DFT results

crystal & space group & system & theory & remark & result \\
\hline
cubic MgTi$_2$O$_4$ & - & - & DFT (LDA) & - & electronic DOS in a window of about ±0.4 eV centered on the Fermi energy 0.559 states/eV per atom; maximum site-projected spin moment 0.000 μB \\
Sr$_2$CoPdN & #123 & - & r2SCAN+rVV10+SOC & - & electronic DOS in a window of about ±0.4 eV centered on the Fermi energy 0.427 states/eV per atom \\
SiGe3S4 & Cm & - & PBEsol+D3(BJ) & - & electronic DOS in a window of about ±0.4 eV centered on the Fermi energy 0.056 states/eV per atom \\
NbWSe2Te2 & Cm & Bi substituting for Se (site 1 of 4), 25% Bi & r2SCAN+rVV10 & doubtful: the average over energy may be far from the value at the Fermi level itself, and can even change the other way & electronic DOS in a window of about ±0.4 eV centered on the Fermi energy 0.580 states/eV per atom \\
MgAu$_6$In & #187 & - & MS0 & doubtful & electronic DOS in a window of about ±0.4 eV centered on the Fermi energy 0.325 states/eV per atom \\
Fe$_3$Co$_5$ & #166 & neutral Fe vacancy (site 2 of 2), cell size N$_{atoms}$ = 32 & r2SCAN+rVV10 & - & electronic DOS in a window of about ±0.4 eV centered on the Fermi energy 0.576 states/eV per atom; degree of spin polarisation around E$_F$ -52.07 %; net spin magnetic moment per cell 68.93 μB; maximum site-projected spin moment 3.066 μB \\
SnSi$_3$C$_2$Ge$_2$ & #42 & - & rev-vdW-DF2 & - & electronic DOS in a window of about ±0.4 eV centered on the Fermi energy 0.246 states/eV per atom \\
BaAuSn & Imm2 & - & DFT-r2SCAN & - & electronic DOS in a window of about ±0.4 eV centered on the Fermi energy 0.352 states/eV per atom \\
PtNi$_2$Cu$_3$Al$_6$ & #107 & - & DFT (LDA) & - & electronic DOS in a window of about ±0.4 eV centered on the Fermi energy 0.268 states/eV per atom \\
Pd$_5$Se$_4$ & #14 & - & DFT-r2SCAN & - & electronic DOS in a window of about ±0.4 eV centered on the Fermi energy 0.432 states/eV per atom \\
Ba$_6$PdAg$_5$ & #65 & - & HISS & - & electronic DOS in a window of about ±0.4 eV centered on the Fermi energy 0.702 states/eV per atom \\
TaWN$_2$ & #156 & - & DFT-HSE06 & - & electronic DOS in a window of about ±0.4 eV centered on the Fermi energy 0.448 states/eV per atom \\